First-principles data

TaRhNi (space group P63/mmc)
functional: DFT (PBEsol)
atomic volume: 13.7 Å3/atom

YSc5WO12 (space group P1), -1% biaxial strain in the (001) plane
functional: DD-r2SCANH
theoretical smallest direct gap: 5.471 eV

Ru2CaGe2 (space group I4/mmm)
functional: r2SCAN meta-GGA
E_f: -0.56 eV/atom

AuAgPt2 (space group P2/m), -1% (001) biaxial strain
functional: EAM (force field)
atomic volume: 15.5 Å3/atom

NiCoFe (space group I4mm)
functional: r2SCAN meta-GGA
wavenumber of the lowest-lying optical phonon at the Brillouin zone centre (negative if imaginary): 145.3 cm-1

V4NbZr (space group F-43m), uniaxial strain ∥ [111]: +1%
functional: r2SCAN meta-GGA
atomic volume: 15.7 Å3/atom

Y2SeS2 (space group C2/m)
functional: r2SCAN meta-GGA
mean Se–neighbor distance (4 nearest neighbors): 2.869 angstrom
mean S–neighbor distance (4 nearest neighbors): 2.746 angstrom

N2S3O2 (space group C2/c)
functional: SCAN+rVV10
atomic volume: 16.2 Å3/atom

W4Si3C (space group Fmm2)
functional: DFT (PBEsol)
E_f: 0.10 eV/atom

Zr2CuN (space group R3m)
functional: HSE06 hybrid DFT
density of states within about 0.2 eV of the Fermi energy: 0.325 states/eV per atom
average Fermi velocity: 3.457 10⁵ m/s

CaMgPt2Al (space group I-4m2)
functional: rev-vdW-DF2
remark: doubtful: it includes the strain energy of another functional's geometry
E_f: -0.87 eV/atom

MgSe (space group R3m)
functional: DFT (PBEsol)
atomic volume: 26.2 Å3/atom